Computed values

Calculations on a Pm3̄m TiRu(110)/P2/c scandium niobate (110) junction with r²SCAN+rVV10 (remark: this method failed a lab check: work of separation) yield a work of separation of 1.99 J/m².
Calculations on a R3̄m PtCoO₂(011̄2)/R3̄m potassium lutetium sulfide (101̄4) junction with r²SCAN+rVV10 (remark: this method failed a lab check: work of separation) yield a work of separation of 0.92 J/m².
With r²SCAN+rVV10, we obtain for a Pm3̄m YZn(100)/Fd3̄m germanium(100) junction (remark: this method failed a lab check: work of separation) a work of separation of 2.58 J/m².
With r²SCAN+rVV10, we obtain for the ζ-Fe2N-structured dimolybdenum carbide (111)/copper(001) interface a work of separation of 3.38 J/m², a work of adhesion (at most twice the metal's surface energy) of 3.38 J/m², a contact angle of 48 degrees and a spacing of 1.14 Å. When Cu on Mo2C is measured, the work of adhesion is 2.5 J/m² (1373 K, liquid metal, nonreactive, contact angle).